DFT results

crystal  space group  case  theory  average bond length from Al to its 4 closest atoms [angstrom]  average bond length from Ga to its 4 closest atoms [angstrom]
Rb2AlGaS4  Pm  superlattice, 2/2 stacking  hybrid DFT (HSE06)  2.252  2.284